Calculated properties

gas-phase protonolysis TS for Ta(CH3)2Cl2F + HF → Ta(CH3)Cl2F2 + CH4, singlet-state reaction
functional: ωB97X-D3(BJ)
H···C separation in the nascent bond: 1.47 Å
Mayer bond order (MBO) of the H–C bond being formed: 0.31

the transition state of the gas-phase protolysis SnH3(CH3) + H2 → SnH4 + CH4, singlet path
functional: ωB97X-D3(BJ)
H···C separation in the nascent bond: 1.40 Å
Mayer bond order (MBO) of the H–C bond being formed: 0.36

product complex of the gas-phase protolysis YCp3 + HCOOH → Y(HCOO)Cp2 + CpH, 2S+1 = 1
functional: ωB97X-D3(BJ)
separation of the hydrogen and carbon atoms between which the reaction forms a bond: 1.10 Å
MBO of the H–C bond that forms in the reaction: 0.90

gas-phase protonolysis TS for Co(CH2CHCH2)(CO)3 + HI → CoI(CO)3 + CH3CHCH2, singlet-state reaction
functional: ωB97X-D3(BJ)
H···C separation in the nascent bond: 1.39 Å
Mayer bond order (MBO) of the H–C bond being formed: 0.36

transition state of the gas-phase protolysis InCp + CH3C(O)OH → In(CH3C(O)O) + CpH, singlet-state reaction
functional: ωB97X-D3(BJ)
H···C separation in the nascent bond: 1.40 Å
Mayer bond order (MBO) of the H–C bond being formed: 0.46

transition state of the gas-phase protolysis Pt(CH3)3Cp + HCOOH → Pt(HCOO)(CH3)3 + CpH, singlet-state reaction
functional: ωB97X-D3(BJ)
H···C separation in the nascent bond: 1.41 Å
Mayer bond order (MBO) of the H–C bond being formed: 0.48

transition state of the gas-phase protolysis Pt(CH3)(cod)Cl + HCl → Pt(cod)Cl2 + CH4, singlet path; cod: 1,5-cyclooctadiene
functional: ωB97X-D3(BJ)
H···C separation in the nascent bond: 1.31 Å
Mayer bond order (MBO) of the H–C bond being formed: 0.48

transition state of the gas-phase protolysis Co(EtCp)2 + HI → Co(EtCp)I + EtCpH, doublet path, step 1 of 2; EtCpH: 1-ethylcyclopentadiene
functional: ωB97X-D3(BJ)
separation of the hydrogen and carbon atoms between which the reaction forms a bond: 1.40 Å
MBO of the H–C bond that forms in the reaction: 0.40

gas-phase protonolysis TS for Si(CH3)4 + CH3CH2OH → Si(CH3)3(OCH2CH3) + CH4, singlet-state reaction
functional: ωB97X-D3(BJ)
H···C separation in the nascent bond: 1.54 Å
Mayer bond order (MBO) of the H–C bond being formed: 0.32

the transition state of the gas-phase protolysis Al(CH3CH(CH3)O)(CH3)F + HF → Al(CH3CH(CH3)O)F2 + CH4, singlet path
functional: ωB97X-D3(BJ)
H···C separation in the nascent bond: 1.60 Å
Mayer bond order (MBO) of the H–C bond being formed: 0.28

transition state of the gas-phase protolysis Ru(CH3)Cp(CO)2 + HI → Ru(CH3)I(CO)2 + CpH, singlet-state reaction
functional: ωB97X-D3(BJ)
H···C separation in the nascent bond: 1.26 Å
Mayer bond order (MBO) of the H–C bond being formed: 0.54

reactant complex (RC) for Ti(CH3)Cl3 + CH3CH(CH3)OH → Ti(CH3CH(CH3)O)Cl3 + CH4 (protolysis, gas phase), 2S+1 = 1
functional: ωB97X-D3(BJ)
separation of the hydrogen and carbon atoms between which the reaction forms a bond: 3.51 Å
MBO of the H–C bond that forms in the reaction: 0.00